AlGaYLa (F-43m) / HSE12 / atomic volume: 25.1 Å³/atom
SnAl2PbO6 (Amm2) / OFR2 / atomic volume: 11.3 Å³/atom
Sn2SrBaS4 (P2/m) / DD-r2SCANH / calculated band gap Eg: 2.05 eV
AsTe2 (P2_1) / rVV10 / electronic density of states near the Fermi level (within about 0.4 eV): 0.331 states/eV per atom / frequency of the highest optical mode at Γ in the computed cell: 189.9 cm-1